Within HSE06+SOC, holes in Sr3As2 [Pnma] is found to have a S (900 K, doping 1e+18 cm⁻³) of 689 μV K⁻¹, a S (900 K, doping 1e+19 cm⁻³) of 492 μV K⁻¹, a S (900 K, doping 1e+20 cm⁻³) of 300 μV K⁻¹ and a S (900 K, doping 1e+21 cm⁻³) of 132 μV K⁻¹.

Holes in MgZn7Se8 [F-43m] was studied in r²SCAN+SOC, where its S (900 K, doping 1e+18 cm⁻³) equals 679 μV K⁻¹, its S (900 K, doping 1e+19 cm⁻³) equals 481 μV K⁻¹, its S (900 K, doping 1e+20 cm⁻³) equals 288 μV K⁻¹ and its S (900 K, doping 1e+21 cm⁻³) equals 124 μV K⁻¹.